Calculated properties

Q: What does HSE06 give for BiAlTeCl4 (I-4)?
A: The calculated E_gap is 2.83 eV.

Q: What does PBEsol give for Nb2Si (I4/mcm)?
A: The magnetization M is 0.00 μ_B/atom.

Task: estimate the r2SCAN result for NiAs-type VP.
Answer: equilibrium crystal shape (ECS) elongation 1.25, equilibrium crystal shape (ECS) flatness 1, relative area of the most exposed facet family in the Wulff construction 45 %, Wulff-averaged surface energy 1.73 J/m2, energy of formation of a 5 nm nanocrystal -0.723 eV/atom and degree of sphericity of the equilibrium crystal habit 0.93

Q: What does the study of adsorption in HSE06 (starting from r2SCAN's structures) give for the (100) surface of HfZr3C4 (Pm-3m) (remark: on one of two sides that nearly tie)?
A: The HSE06-calculated hydrogen adsorption energy ΔE_H is -0.74 eV, the HSE06 adsorption energy of OH is 0.233 eV and the difference in adsorption energy (H minus OH) at the HSE06 level is -0.97 eV.

Task: estimate the HSE06 result for MgZn2Te3 (Imm2).
Answer: calculated E_gap 2.56 eV

Task: estimate the r2SCAN+rVV10 result for Nb3W(PO4)6 (R3).
Answer: magnetization M 0.09 μ_B/atom

Q: What does r2SCAN give for a (110) slab of tetragonal TlInSe2 (I4/mcm) (remark: may be polar)?
A: The specific surface energy is 0.58 J/m2.

Task: estimate the r2SCAN result for a (111) slab of B2 TmIr.
Answer: work function Φ 3.61 eV

Task: estimate the r2SCAN result for a (0001) slab of WMo7 (R-3m).
Answer: specific surface energy 3.23 J/m2

Q: What does r2SCAN give for Hf5Ga2C3 (R-3m)?
A: The formation enthalpy is -0.92 eV/atom.

Task: estimate the DD-RSH-CAM with spin-orbit coupling result for Ti2SnO6 (P42/mnm).
Answer: calculated excess of the smallest direct bandgap over the fundamental bandgap at the DD-RSH-CAM level 0.00 eV

Q: What does G0W0 from r2SCAN (with r2SCAN's spin-orbit coupling added) give for ilmenite-type ZnTiO3 (R-3)?
A: The calculated direct QP gap (G₀W₀+SOC) is 5.09 eV and the calculated energy of the minimum direct gap above Eg in G₀W₀ with SO coupling is 0.02 eV.

Q: What does r2SCAN+U give for Ni2FeSbO6 (R3)?
A: The theoretical density is 6.20 g/cm³ and the energy above the convex hull of competing phases is 21 meV/atom.

Task: estimate the r2SCAN result for a (0001) slab of Hf2Al4C5 (R-3m) (remark: on (0001), C next to Al, H to Al and C).
Answer: energy barrier for CH4 dissociation from the molecularly adsorbed state (r²SCAN) 1.38 eV, r2SCAN E_act for surface dissociation of CH4 (gas-phase initial state) 1.318 eV and transition-state energy ETS for dissociative adsorption of CH4 (r²SCAN) 1.32 eV

Task: estimate the HSE06 result for In2(CN2)3 (R-3c).
Answer: calculated E_gap 3.37 eV

Q: What does r2SCAN give for Li2FeI4 (P-42m)?
A: The formation enthalpy is -0.92 eV/atom.

Task: estimate the r2SCAN+U result for Ca16MnV15O48 (P-1).
Answer: theoretical density 4.31 g/cm³ and energy above the convex hull of competing phases 13 meV/atom

Task: estimate the r2SCAN result for a (112) slab of Ca5Sn3O (I4/mcm).
Answer: work function Φ 2.85 eV

Task: estimate the r2SCAN+U result for KSr23Ni24O72 (Cm) (no spin).
Answer: theoretical density 5.29 g/cm³ and total DOS at the Fermi energy 0.16 per eV per atom

Task: estimate the r2SCAN+rVV10 result for PbNb6Te8 (P-3).
Answer: incompressibility 79 GPa

Q: What does HSE06 give for Ga2Al2C3 (R-3m)?
A: The magnetization M is 0.00 μ_B/atom.

Task: estimate the r2SCAN result for Ho2Ni3Ir (R-3m).
Answer: incompressibility 156 GPa

Task: estimate the r2SCAN+rVV10 result for the (001) surface of HoSeBr (Pmmn) (remark: 4f levels left out).
Answer: ionization potential (IP) 6.67 eV

Q: What does r2SCAN give for PbMgO3 (R-3)?
A: The EST (hole) is 0.33 eV and the ε_STH − ε_VBM is 1.34 eV.